Calculated properties

| Crystal | Space group | Method | Remark | Energy of mixing ΔE<sub>mix</sub> (reference states: BaPb<sub>3</sub>S<sub>4</sub> and BaPb<sub>3</sub>Se<sub>4</sub>, both in space group P4/mmm) [meV/atom] |
|---|---|---|---|---|
| BaPb3SeS3 | I4/mmm | PBEsol | doubtful: the cell and its end members may not have kept one structure | 1.384 |